First-principles data

crystal; symmetry; method; shortest Zr–Cu bond length [Å]; shortest Zr–Ru bond length [Å]
orthorhombic Zr4Ru3Cu; Pmmm; r2SCAN meta-GGA; 2.82; 2.82